According to HSE06, a niobium atom occupying a zirconium lattice site complexed with a vacancy on the oxygen sublattice in monoclinic zirconia (charge -1, spin 1, on the O site with 4 Zr at a mean 2.21 Å, about C1 symmetry, nucleus: Zr with 7 O at 2.05 to 2.29 Å, 3.43 Å from the atom with the most spin) (remark: not checked against measurements) has a quadrupole interaction constant eQV_zz/h for zirconium-91 of -20.0 MHz and a nuclear quadrupole coupling asymmetry η of 0.73.
At the r2SCAN+rVV10 level, Ag impurity at the coincidence-matched Mo(110)/bilayer-graphene heterointerface (solute coverage of one atom per 1.12 nm², surface unit cells matched 16:22, relative rotation 6.2°, -0.1% and -2.6% strain on graphene) (remark: the same calculation in r2SCAN missed its lab check; an idealized interface, with no sites tried inside the graphene) shows a Rice-Wang change in work of separation per solute atom, solute on the Mo fracture surface (negative if embrittling) of -0.48 eV and a ΔW$_{sep}$ (solute on the Mo fracture surface) of -0.07 J m⁻².
According to r2SCAN+rVV10//rev-vdW-DF2, atomic I adsorbed on Co/Si-terminated CoSi(100) precovered with 2.6 acac per nm² (1.56 nm² cell, acac: acetylacetonate) (remark: the same calculation in rev-vdW-DF2 missed its lab check on clean surfaces; the layer rearranges into a higher form than its reference, and a lower one may exist; the slab's lower magnetic state isn't used; the clean surface's cell may differ in width) has an E$_{ads}$ − E$_{ads}$(clean surface), positive if weaker of 0.52 eV.
According to r2SCAN+rVV10, the ligand transfer O* + COCl2 → O-COCl* + Cl*, which hands Cl to a top Hf atom (originally bonded to 6 O) on clean m-HfO$_2$(-111) (simulation cell with a 1.31 nm² cross-section parallel to the surface) (remark: not checked against measurements; a lower path may exist; the saddle may be that of another motion) has an intrinsic activation energy (relative to the adsorbed reactant) of 0.17 eV, an E$_{TS}$ relative to the separated reactants of -0.76 eV, a reverse activation energy of 2.22 eV and an E$_a$,overall (largest rise from any state to a later one) of 0.17 eV.